Calculations on an O atom (bonded to 1 In and 2 Zn; 3.76 Å from the defect) at an O vacancy (charge +2; the missing O was bonded to 2 Ga and 1 Zn; nearest metals Ga at 2.5 Å, Ga at 2.9 Å, Zn at 3.0 Å, Ga at 3.6 Å and In at 3.8 Å) in amorphous InGaZnO4 of low density (4.75 g/cm³) with r2SCAN (remark: not checked against measurements; a learned potential made the glass; without the cell's charged background, about 0.2 eV higher per unit of positive charge; with the core hole its sign may differ) yield an initial-state O 1s binding-energy shift (relative to its element's mean in the defect-free film) of -0.59 eV and an initial-state O 1s binding-energy shift (relative to the same atom without the defect) of 0.28 eV.

With r2SCAN, we obtain for an O atom (bonded to 2 In and 2 Zn; 2.46 Å from the defect) at an O vacancy holding one H (charge -1; as H on metal; the missing O was bonded to 2 In and 1 Zn; nearest metals In at 1.7 Å, In at 2.1 Å, Zn at 2.1 Å, In at 3.4 Å and In at 3.5 Å) in amorphous In-Ga-Zn-O (In:Ga:Zn = 4:2:3) (remark: not checked against measurements; a learned potential made the glass; metals trap two of the electrons, and in HSE06 such forms are almost never as stable as charge +1; without the cell's charged background, about 0.2 eV higher per unit of positive charge; with the core hole its sign may differ) an initial-state O 1s binding-energy shift (relative to its element's mean in the defect-free film) of 0.31 eV and an initial-state O 1s binding-energy shift (relative to the same atom without the defect) of 0.24 eV.

Calculations on an O atom (bonded to 4 In; 2.87 Å from the defect) at an O vacancy holding two H (charge +2; as one H on metal and a hydroxyl; the missing O was bonded to 3 In and 1 Ga; nearest metals Ga at 1.7 Å, In at 2.3 Å, In at 2.6 Å, In at 2.9 Å and In at 3.3 Å) in amorphous In-Ga-Zn-O (In:Ga:Zn = 3:1:1) with r2SCAN (remark: not checked against measurements; a learned potential made the glass; without the cell's charged background, about 0.2 eV higher per unit of positive charge; with the core hole its sign may differ) yield an initial-state O 1s binding-energy shift (relative to its element's mean in the defect-free film) of 0.51 eV and an initial-state O 1s binding-energy shift (relative to the same atom without the defect) of 0.12 eV.

Calculations on an O atom (bonded to 3 Ga; 3.22 Å from the defect) at interstitial H (charge -1; as H on metal; nearest metals In at 1.8 Å, Zn at 2.0 Å, In at 2.8 Å, Ga at 2.9 Å and Zn at 3.2 Å) in amorphous In-Ga-Zn-O (In:Ga:Zn = 1:3:2) with r2SCAN (remark: not checked against measurements; a learned potential made the glass; usually not the lowest form at this charge; without the cell's charged background, about 0.2 eV higher per unit of positive charge; with the core hole its sign may differ) yield an initial-state O 1s binding-energy shift (relative to its element's mean in the defect-free film) of 0.43 eV and an initial-state O 1s binding-energy shift (relative to the same atom without the defect) of 0.08 eV.